- surface reaction cyclo[CH(O)CHCH2CH2CHCH](ads) → cyclo[CH(O)CHCHCH2CHCH](ads) + H(ads) on Ir(100): harmonic transition-state theory on rev-vdW-DF2 (remark: this method missed its lab check on barriers) 200 °C forward rate constant, log10(k/s⁻¹) 9.6, 300 °C forward rate constant, log10(k/s⁻¹) 10.1, 400 °C forward rate constant, log10(k/s⁻¹) 10.5, lg(k_rev/s⁻¹) at 300 °C, site-normalised, unit coverages 4.3
- elementary step Rh(acac)(CO)2* → Rh(CO)2* + acac* on Rh(111) predosed with Al to 11.4 per nm², 1.57 nm² cell, acac: acetylacetonate: harmonic transition-state theory on rev-vdW-DF2 (remark: this method missed its lab check on clean surfaces' barriers; the surface itself rearranges; a bond is so stretched that an adsorbate may be little more than its pieces; it may split as it lands; the layer has a lower arrangement that the search missed; the barrier may be far too high, as the path may not begin at the reactant's lowest pose; the layer rearranges into a higher form than its reference, and a lower one may exist; the search may have missed a lower arrangement of the layer; may be too fast, as any rise to the separated fragments isn't counted) 200 °C forward rate constant, log10(k/s⁻¹) 7.7, 300 °C forward rate constant, log10(k/s⁻¹) 8.5, 400 °C forward rate constant, log10(k/s⁻¹) 9.1